{"compound": "L10 VRh", "system": "r2SCAN-optimized geometry", "method": "r2SCAN+SOC", "remark": "the lattice has imaginary phonons at 295 K in one or more functionals", "Sharvin conductance per unit area through the (001) plane [×10¹⁵ S/m²]": 1.22, "Sharvin conductance per unit area through the (100) plane [×10¹⁵ S/m²]": 1.35, "Sharvin conductance per unit area through the (110) plane [×10¹⁵ S/m²]": 1.50, "Sharvin conductance per unit area through the (101) plane [×10¹⁵ S/m²]": 1.42, "Sharvin conductance per unit area through the (111) plane [×10¹⁵ S/m²]": 1.51}
{"compound": "Mg2Hg", "space_group": "Pnma", "system": "r2SCAN structure, axes b < a < c", "method": "DFT (PBEsol)", "Sharvin conductance per unit area through the (111) plane [×10¹⁵ S/m²]": 0.630}
{"compound": "YPdGa", "space_group": "Pnma", "system": "at the r2SCAN equilibrium geometry, lattice constants ordered b < a < c", "method": "r2SCAN+SOC", "Sharvin conductance per unit area through the (111) plane [×10¹⁵ S/m²]": 0.491}
{"compound": "BaPdSi₃", "space_group": "I4mm", "system": "r2SCAN-optimized geometry", "method": "LAK", "Sharvin conductance per unit area through the (001) plane [×10¹⁵ S/m²]": 0.339, "Sharvin conductance per unit area through the (100) plane [×10¹⁵ S/m²]": 0.536, "Sharvin conductance per unit area through the (110) plane [×10¹⁵ S/m²]": 0.544, "Sharvin conductance per unit area through the (101) plane [×10¹⁵ S/m²]": 0.517, "Sharvin conductance per unit area through the (111) plane [×10¹⁵ S/m²]": 0.532}
{"compound": "Pd₃S", "space_group": "Cmcm", "system": "r2SCAN-optimized geometry with lattice parameters b < c < a", "method": "r2SCAN+SOC", "Sharvin conductance per unit area through the (001) plane [×10¹⁵ S/m²]": 0.203, "Sharvin conductance per unit area through the (100) plane [×10¹⁵ S/m²]": 0.312, "Sharvin conductance per unit area through the (010) plane [×10¹⁵ S/m²]": 0.176, "Sharvin conductance per unit area through the (110) plane [×10¹⁵ S/m²]": 0.248, "Sharvin conductance per unit area through the (101) plane [×10¹⁵ S/m²]": 0.257, "Sharvin conductance per unit area through the (011) plane [×10¹⁵ S/m²]": 0.182}
{"compound": "Sc₆Pb₅", "space_group": "Ibam", "system": "r2SCAN cell and atomic positions, with b > a > c", "method": "HSE06 hybrid DFT", "Sharvin conductance per unit area through the (111) plane [×10¹⁵ S/m²]": 0.170}
{"compound": "Y₄C₅", "space_group": "Pbam", "system": "r2SCAN cell and atomic positions, with b > a > c", "method": "r2SCAN+SOC", "Sharvin conductance per unit area through the (111) plane [×10¹⁵ S/m²]": 0.392}
{"compound": "SrPtIn4", "space_group": "Cmcm", "system": "r2SCAN structure, axes a < c < b", "method": "LAK", "Sharvin conductance per unit area through the (001) plane [×10¹⁵ S/m²]": 0.396, "Sharvin conductance per unit area through the (100) plane [×10¹⁵ S/m²]": 0.492, "Sharvin conductance per unit area through the (010) plane [×10¹⁵ S/m²]": 0.311, "Sharvin conductance per unit area through the (110) plane [×10¹⁵ S/m²]": 0.481, "Sharvin conductance per unit area through the (101) plane [×10¹⁵ S/m²]": 0.470, "Sharvin conductance per unit area through the (011) plane [×10¹⁵ S/m²]": 0.397}
{"compound": "D022 Al3Nb", "space_group": "I4/mmm", "system": "D022 structure", "method": "DFT (PBEsol)", "remark": "not checked against measurements", "Sharvin conductance per unit area through the (001) plane [×10¹⁵ S/m²]": 0.110, "Sharvin conductance per unit area through the (100) plane [×10¹⁵ S/m²]": 0.0955, "Sharvin conductance per unit area through the (110) plane [×10¹⁵ S/m²]": 0.0937, "Sharvin conductance per unit area through the (101) plane [×10¹⁵ S/m²]": 0.104, "Sharvin conductance per unit area through the (111) plane [×10¹⁵ S/m²]": 0.0998, "mean ballistic G/A, averaged over all planes [×10¹⁵ S/m²]": 0.106}
{"compound": "BaZn₂Si₂", "space_group": "I4/mmm", "system": "r2SCAN-optimized geometry", "method": "DFT (PBEsol)", "Sharvin conductance per unit area through the (001) plane [×10¹⁵ S/m²]": 0.232, "Sharvin conductance per unit area through the (100) plane [×10¹⁵ S/m²]": 0.311, "Sharvin conductance per unit area through the (110) plane [×10¹⁵ S/m²]": 0.292, "Sharvin conductance per unit area through the (101) plane [×10¹⁵ S/m²]": 0.300, "Sharvin conductance per unit area through the (111) plane [×10¹⁵ S/m²]": 0.290}
{"compound": "PtTe", "space_group": "R-3m", "system": "r2SCAN-optimized geometry", "method": "LAK", "remark": "without dispersion, so weakly bound layers or chains may lie too far apart", "Sharvin conductance per unit area through the (0001) plane [×10¹⁵ S/m²]": 0.476, "Sharvin conductance per unit area through the (10-10) plane [×10¹⁵ S/m²]": 0.673, "Sharvin conductance per unit area through the (11-20) plane [×10¹⁵ S/m²]": 0.672, "Sharvin conductance per unit area through the (10-11) plane [×10¹⁵ S/m²]": 0.668}
{"compound": "ZrIrSn", "space_group": "P-62c", "system": "r2SCAN structure", "method": "HSE06 hybrid DFT", "Sharvin conductance per unit area through the (0001) plane [×10¹⁵ S/m²]": 0.295, "Sharvin conductance per unit area through the (10-10) plane [×10¹⁵ S/m²]": 0.125, "Sharvin conductance per unit area through the (11-20) plane [×10¹⁵ S/m²]": 0.126, "Sharvin conductance per unit area through the (10-11) plane [×10¹⁵ S/m²]": 0.207}